Calculated properties

millerite-type NiSe, (11-20) surface plane, film thickness 19.7 Å
functional: PBEsol
WF: 4.95 eV

BaFe2S4 (I4/m, #87), (100) surface plane, film thickness 3.6 Å
functional: LDA
remark: doubtful
density of electronic states g(E) within roughly 0.2 eV on either side of the Fermi level: 1.342 states/eV per atom

HfTaNbC3 (Imm2), neutral Ta vacancy, 30-atom cell
functional: r2SCAN
density of electronic states g(E) within roughly 0.4 eV on either side of the Fermi level: 0.235 states/eV per atom

MoSe2Te2W (P3m1, #156), neutral antisite Te on the Se sublattice (Te_Se) (next to 3 Mo), 24-atom supercell, referenced to the pure elements
functional: PBE
remark: doubtful: it includes the strain energy of another functional's geometry
defect formation energy: 0.90 eV

HfSi4Ti (Amm2, #38), (010) surface plane, film thickness 3.6 Å
functional: AM05
WF: 4.14 eV

AlSb, (110) surface plane, film thickness 13.2 Å
functional: SCAN
CBM depth below vacuum: 4.15 eV
experimental value: electron affinity = 3.65 eV (single crystal, (110) face, photoelectric threshold minus gap)

Mo3Sn, (0001)-oriented slab, approximately 9 Å thick, with Si on the outermost Sn sites
functional: PBEsol
avg. NN distance r_NN: 2.638 Å
vertical height h between the lowest and highest atoms: 6.829 Å
distance from a substituted site to the nearest host atom in the film: 2.766 Å

N2VW (Imm2, #44)
functional: MACE-MPA-0 (machine-learned potential)
remark: without LO-TO splitting
highest Γ-point phonon frequency: 441 cm⁻¹

GaIn2P3 (P3m1, #156), neutral P vacancy defect (Vac_P) (next to 1 Ga and 3 In), +0.5% equibiaxial strain in (0001) ∥ cubic {111}, supercell size: 24 atoms
functional: PBEsol
calculated maximum bandgap in the neighbourhood of the Fermi energy: 0.241 eV
calculated electronic gap between occupied and empty levels: 0.000 eV

In2GaAl2As5 (R3m)
functional: MACE-MPA-0 (machine-learned potential)
C44: 22.05 GPa

α-TiCl3 (R-3), sheet, 1 layer
functional: PBE+D3(BJ)
avg. NN distance r_NN: 2.415 Å
vertical height h between the lowest and highest atoms: 2.830 Å
cell length a: 5.949 Å

Mg3Cd2ZnSe6 (Cm), P substituting for Se (site 5 of 6), 16.7% P
functional: LDA+U
remark: doubtful
total spin magnetic moment of the cell: 0.000 μB
maximum local spin moment: 0.000 μB